Pt3Al (space group P4/mbm), Zn substituting for Al, 12.5% Zn
functional: GGA-PBEsol
remark: doubtful: the k-mesh, or the interpolation on it, may be too coarse
mean density of states in a window of roughly ±0.4 eV centred on E_F: 0.561 states/eV per atom

monoclinic CGeSi3 (space group Cm, no. 8), neutral vacancy on the Ge sublattice (V(Ge)) (next to 3 C and 1 Si), calculated in a cell of 40 atoms
functional: GFN1-xTB (tight binding)
mean density of states in a window of roughly ±0.4 eV centred on E_F: 0.316 states/eV per atom

monoclinic GeMo5Nb6 (space group C2/m, no. 12), Ta substitutional on Mo (Ta(Mo)) (site 3 of 3), on 1 of 10 sublattice sites
functional: HISS
mean density of states in a window of roughly ±0.4 eV centred on E_F: 0.493 states/eV per atom

tetragonal GaPd3Pt12 (space group P4/mmm, no. 123), neutral vacancy on the Pd sublattice (V(Pd)) (site 2 of 2), calculated in a cell of 32 atoms
functional: r²SCAN
mean density of states in a window of roughly ±0.4 eV centred on E_F: 1.157 states/eV per atom

orthorhombic CoNi3PtRh3 (space group Pmm2, no. 25)
functional: r²SCAN
mean density of states in a window of roughly ±0.4 eV centred on E_F: 1.053 states/eV per atom
spin polarization near the Fermi level: -45.94 %
largest atomic spin magnetic moment: 2.185 μ_B
excess enthalpy over a mechanical mixture of Pmm2 PtCo4Ni3 and Pmm2 PtRh4Ni3: -7.161 meV atom⁻¹

tetragonal Co2FeMn (space group I-4m2, no. 119), Ni substitutional on Co (Ni(Co)) (site 2 of 2), 25% Ni substitution
functional: BLYP
mean density of states in a window of roughly ±0.4 eV centred on E_F: 1.506 states/eV per atom
spin polarization near the Fermi level: 8.68 %
M_tot per cell: 8.169 μ_B
largest atomic spin magnetic moment: 1.762 μ_B

mitrofanovite Pt3Te4, In substitutional on Pt (In(Pt)) (next to 6 Te), on 1 of 12 sublattice sites
functional: TM
mean density of states in a window of roughly ±0.4 eV centred on E_F: 0.407 states/eV per atom

orthorhombic CSi3 (space group Cmcm, no. 63), neutral O interstitial (O(i)), calculated in a cell of 32 atoms
functional: LAK
mean density of states in a window of roughly ±0.4 eV centred on E_F: 0.046 states/eV per atom

cubic trichromium silicide (space group Pm-3n, no. 223), Fe substitutional on Si (Fe(Si)), on 1 of 8 sublattice sites
functional: r²SCAN+rVV10
mean density of states in a window of roughly ±0.4 eV centred on E_F: 0.667 states/eV per atom
spin polarization near the Fermi level: -2.85 %
M_tot per cell: 3.047 μ_B
largest atomic spin magnetic moment: 2.502 μ_B

tetragonal Al2MgPt9 (space group P4/mmm, no. 123), neutral antisite Mg on the Pt sublattice (Mg(Pt)) (site 2 of 4), calculated in a cell of 48 atoms
functional: rev-vdW-DF2
mean density of states in a window of roughly ±0.4 eV centred on E_F: 0.604 states/eV per atom

cubic Co7Ge6Zr4 (space group Im-3m, no. 229), Ag substitutional on Zr (Ag(Zr)), on 1 of 8 sublattice sites
functional: HSE
mean density of states in a window of roughly ±0.4 eV centred on E_F: 0.225 states/eV per atom

L12 Pt3Co, sodium atom occupying a cobalt lattice site, 1 in every 8 substituted
functional: r²SCAN
mean density of states in a window of roughly ±0.4 eV centred on E_F: 0.802 states/eV per atom
spin polarization near the Fermi level: -17.74 %
M_tot per cell: 20.06 μ_B
largest atomic spin magnetic moment: 2.286 μ_B

hexagonal Cu3Sn (space group P6_3/mmc, no. 194), W substitutional on Cu (W(Cu)), on 1 of 18 sublattice sites
functional: optB88-vdW
mean density of states in a window of roughly ±0.4 eV centred on E_F: 0.359 states/eV per atom

trigonal Al2C2Ti3V (space group P-3m1, no. 164), Ta substitutional on Ti (Ta(Ti)) (site 3 of 3), 16.7% Ta substitution
functional: r²SCAN+SOC
mean density of states in a window of roughly ±0.4 eV centred on E_F: 0.409 states/eV per atom

hexagonal AlCu3La2 (space group P6_3/mmc, no. 194)
functional: vdW-DF2
mean density of states in a window of roughly ±0.4 eV centred on E_F: 0.525 states/eV per atom

cubic HfRhRuZr (space group F-43m, no. 216), neutral antisite Hf on the Zr sublattice (Hf(Zr)), calculated in a cell of 32 atoms
functional: r²SCAN
mean density of states in a window of roughly ±0.4 eV centred on E_F: 0.732 states/eV per atom

cubic Ir3V (space group Pm-3m, no. 221), As substitutional on Ir (As(Ir)), 8.33% As substitution
functional: AM05
mean density of states in a window of roughly ±0.4 eV centred on E_F: 0.822 states/eV per atom
spin polarization near the Fermi level: 19.75 %
M_tot per cell: 1.259 μ_B
largest atomic spin magnetic moment: 0.381 μ_B

cubic BRu3Ta (space group Pm-3m, no. 221), neutral Ta self-interstitial (Ta(i)), calculated in a cell of 40 atoms
functional: r²SCAN+SOC
mean density of states in a window of roughly ±0.4 eV centred on E_F: 0.352 states/eV per atom

hexagonal Co9Ir (space group P-6m2, no. 187)
functional: BEEF-vdW
mean density of states in a window of roughly ±0.4 eV centred on E_F: 1.012 states/eV per atom
spin polarization near the Fermi level: -44.72 %
largest atomic spin magnetic moment: 1.656 μ_B

Zr3Fe (space group P4/mmm)
functional: GGA-PBEsol
mean density of states in a window of roughly ±0.4 eV centred on E_F: 1.122 states/eV per atom
spin polarization near the Fermi level: 0.81 %
largest atomic spin magnetic moment: 0.724 μ_B

triclinic C3Hf6N2O (space group P-1, no. 2), neutral vacancy on the N sublattice (V(N)), calculated in a cell of 36 atoms
functional: BEEF-vdW
mean density of states in a window of roughly ±0.4 eV centred on E_F: 0.253 states/eV per atom

B2 MnPd, Ir substitutional on Pd (Ir(Pd)), on 1 of 16 sublattice sites
functional: LDA
mean density of states in a window of roughly ±0.4 eV centred on E_F: 0.674 states/eV per atom
M_tot per cell: 0.001 μ_B
largest atomic spin magnetic moment: 3.709 μ_B

tetragonal FeS4Yb2 (space group I4_1/amd, no. 141), Cu substitutional on Fe (Cu(Fe)), on 1 of 4 sublattice sites
functional: SOGGA
remark: 4f moments left out
mean density of states in a window of roughly ±0.4 eV centred on E_F: 0.393 states/eV per atom
spin polarization near the Fermi level: -86.39 %
M_tot per cell: 13 μ_B
largest atomic spin magnetic moment: 3.305 μ_B

hexagonal Ag6CaLa2 (space group P6/mmm, no. 191)
functional: HSE
mean density of states in a window of roughly ±0.4 eV centred on E_F: 0.571 states/eV per atom

tetragonal As4La2MgPd3 (space group P-4m2, no. 115)
functional: optB88-vdW
mean density of states in a window of roughly ±0.4 eV centred on E_F: 0.344 states/eV per atom

monoclinic NbTa2W4 (space group Cm, no. 8)
functional: HSE12s
mean density of states in a window of roughly ±0.4 eV centred on E_F: 0.579 states/eV per atom

trigonal Te6Zr5 (space group P-3m1, no. 164), Mo substitutional on Zr (Mo(Zr)) (site 2 of 4), on 1 of 15 sublattice sites
functional: HSE
mean density of states in a window of roughly ±0.4 eV centred on E_F: 0.444 states/eV per atom

tetragonal Ca2InZn7 (space group P-4m2, no. 115), Ni substitutional on Zn (Ni(Zn)) (site 3 of 5), 3.57% Ni substitution
functional: HSE
mean density of states in a window of roughly ±0.4 eV centred on E_F: 0.402 states/eV per atom

monoclinic AlCu5Ni2Pt2 (space group C2, no. 5), Mn substitutional on Cu (Mn(Cu)) (next to 2 Al, 6 Cu, 2 Ni and 2 Pt), on 1 of 15 sublattice sites
functional: r²SCAN+rVV10
mean density of states in a window of roughly ±0.4 eV centred on E_F: 0.487 states/eV per atom
spin polarization near the Fermi level: -12.76 %
M_tot per cell: 6.372 μ_B
largest atomic spin magnetic moment: 3.870 μ_B

orthorhombic MoS8VW2 (space group Imm2, no. 44), neutral vacancy on the S sublattice (v(S)) (site 2 of 4), calculated in a cell of 24 atoms
functional: r²SCAN
mean density of states in a window of roughly ±0.4 eV centred on E_F: 0.207 states/eV per atom

Ti3Mo4RuN8 (space group Cm), neutral Ti vacancy (site 2 of 3), 32-atom cell
functional: HSE
mean density of states in a window of roughly ±0.4 eV centred on E_F: 0.241 states/eV per atom

Al4Hf2ZrC6 (space group R3m), neutral Zr-on-Hf antisite (site 1 of 2), 52-atom cell
functional: GGA-PBEsol
mean density of states in a window of roughly ±0.4 eV centred on E_F: 0.139 states/eV per atom